{"formula": "hexagonal GaTe", "sg": "P63/mmc", "xc": "r2SCAN meta-GGA", "density [g/cm³]": 5.15, "experiment": "GaTe (monoclinic, C2/m): density 5.44 g/cm³"}
{"formula": "Y2BiO2", "sg": "I4/mmm", "case": "(102) surface", "xc": "r2SCAN meta-GGA", "work function [eV]": 3.58}
{"formula": "Gd2CrSiO8", "sg": "I-4m2", "xc": "r2SCAN meta-GGA", "calculated band gap [eV]": 1.26}
{"formula": "NiGaGe", "sg": "R-3m", "xc": "r2SCAN meta-GGA", "shear modulus [GPa]": 41, "Young's modulus [GPa]": 111}
{"formula": "Bi3SbS6", "sg": "P21/m", "xc": "r²SCAN+rVV10", "static permittivity that screens a point charge": 57.2}
{"formula": "CaPtO3", "sg": "Cmcm", "xc": "r2SCAN meta-GGA", "energy of formation [eV per atom]": -1.79}
{"formula": "HfNi6InGa6", "sg": "R-3m", "case": "(11-20) surface", "xc": "RPBE", "remark": "relaxed again to a volume 8% larger than its try's", "adsorption energy of C by RPBE [eV]": 2.51}
{"formula": "CsNa4LiLu10O18", "sg": "C2/m", "xc": "r2SCAN meta-GGA", "net moment [μB per atom]": 0.00}
{"formula": "AlWO4", "sg": "C2/m", "case": "(20-1) surface", "xc": "r²SCAN+U", "surface energy [J/m²]": 0.98}
{"formula": "B2SeS", "sg": "P2/m", "case": "interstitial H", "xc": "the study of a defect (r²SCAN+rVV10, against HSE06's band edges)", "defect's formation energy in mid-gap, under the growth that favours it [eV]": 2.76}
{"formula": "Ca2AuSi3", "sg": "Fmmm", "xc": "r2SCAN meta-GGA", "net moment [μB per atom]": 0.00}
{"formula": "Ti3Cr2Tc2", "sg": "R-3m", "case": "(11-26) surface", "xc": "r2SCAN meta-GGA", "surface energy [J/m²]": 2.64}